DFT results

[r2SCAN with HSE06 band edges] 4H-silicon carbide in P63mc, N_C, site 2b, first shell 4 × Si at 1.88 Å on average, in the dopant's best-case growth limit, with N at -2.23 eV and C at -0.59 eV versus their elemental reference phases (remark: not checked against measurements): formation energy at the VBM for charge state +1 = -1.20 eV, formation energy at the VBM for charge state -1 = 5.55 eV, formation energy for EF in the middle of the band gap = 0.37 eV
[r2SCAN with HSE06 band edges] polar orthorhombic hafnium oxide in Pca21, Cd_Hf, optimal growth conditions for doping, Cd at -1.42 eV and Hf at -9.15 eV on a chemical-potential scale where the pure elements are 0 (remark: not checked against measurements): formation energy at the VBM for charge state 0 = 3.69 eV, formation energy at the VBM for charge state -2 = 5.73 eV, formation energy for EF in the middle of the band gap = -0.35 eV
[r2SCAN with HSE06 band edges] ZrO2 in Pca21, interstitial Al, in the growth that favours it most, with chemical potentials relative to the elements of -0.5 eV for Al (remark: a lower state may be missing; not checked against measurements): formation energy at the VBM for charge state +3 = -8.46 eV, formation energy at the VBM for charge state +1 = 0.28 eV, formation energy at the VBM for charge state 0 = 4.92 eV, formation energy at the VBM for charge state -1 = 9.62 eV, formation energy for EF in the middle of the band gap = -0.22 eV
[r2SCAN with HSE06 band edges] β-silicon nitride, Ta_i, dopant-favourable growth limit, μ_Ta − μ_Ta(elemental) = -0.8 eV (remark: a lower state may be missing; not checked against measurements): formation energy at the VBM for charge state +2 = 0.89 eV, formation energy at the VBM for charge state +1 = 4.02 eV, formation energy at the VBM for charge state 0 = 7.72 eV, formation energy at the VBM for charge state -1 = 12.91 eV, formation energy for EF in the middle of the band gap = 6.66 eV